{"formula": "TiNb2Si2", "sg": "P4/mbm", "xc": "PBEsol", "elastic stiffness coefficient c33 [GPa]": 323.1, "elastic stiffness coefficient c44 [GPa]": 150.1, "Poisson's ratio νH in the Hill approximation": 0.222, "polycrystalline longitudinal sound velocity [km/s]": 7.655, "transverse wave speed cT in a polycrystalline solid [km/s]": 4.575, "Debye temperature from elastic wave velocities [K]": 607.5}
{"formula": "BaAuZn2Sn", "sg": "I4mm", "xc": "HSE06", "elastic stiffness coefficient c33 [GPa]": 81.02, "elastic stiffness coefficient c44 [GPa]": 28.81, "Poisson's ratio νH in the Hill approximation": 0.292, "polycrystalline longitudinal sound velocity [km/s]": 3.377, "transverse wave speed cT in a polycrystalline solid [km/s]": 1.830, "Debye temperature from elastic wave velocities [K]": 209.2}